DFT results

compound; space group; system; functional; remark; result; lab value
Al3AsSb2; P63mc; (10-10) slab, film 11.0 angstroms in thickness; hybrid DFT (HSE06); -; theoretical smallest direct gap 1.336 eV; -
YPSe4; P-1; atomically thin sheet, number of layers: 1; rVV10; -; cleavage energy 0.33 J/m2; -
ordered ZnS0.5Se0.25Te0.25; P3m1; Br_Te defect (site 1 of 2), site fraction 1/8; hybrid DFT (HSE06); -; "theoretical widest gap near the Fermi level 1.050 eV; theoretical gap between filled and empty levels 0.000 eV"; -
Ti5ZnSb2; I4/mcm; (1 0 1) slab, film 6.9 angstroms in thickness; hybrid DFT (HSE06); -; theoretical band gap 0.00 eV; -
Zr3Pd2In; P4/mmm; (1 1 0) slab, film 4.4 angstroms in thickness; DFT (PBEsol); -; surface energy 1.55 J/m2; -
Hf2Ta2C3; R3m; -; PET-OMAD-S (machine-learned potential); -; formation energy -0.76 eV/atom; -
ordered Mg0.5Cd0.5Se; Cm; (0 1 0) slab, film 4.3 angstroms in thickness; hybrid DFT (HSE06); -; surface energy 0.33 J/m2; -
MgGe2I6; P-1; neutral Mg interstitial, 36-atom cell, from the pure elements; LAK; doubtful: it includes the strain energy of another functional's geometry; formation energy 0.39 eV; -
Mg2ZnO3; P4/mmm; Cd_Zn defect, site fraction 1/8; PET-MAD-S 1.6+D3(BJ) (machine-learned potential); -; substitution energy 1.40 eV; -
ScBr3; R-3; atomically thin sheet, 3 layers thick; HSE06+D3; doubtful: the cell may not be fully relaxed; theoretical smallest direct gap 4.519 eV; bulk ScBr3 (R-3): optical gap = 3.5 eV (p to d band edge, approximate, optical absorption)
ScAu; -; (110) surface slab, ca. 14 Å thick, outermost scandium exchanged for titanium; optB88-vdW; -; theoretical band gap 0.00 eV; -
Sr2Pd5Au5; Pmmm; Ba_Sr defect (next to 6 Au and 12 Pd), site fraction 1/4; MACE-MPA-0 (machine-learned potential); -; substitution energy 0.11 eV; -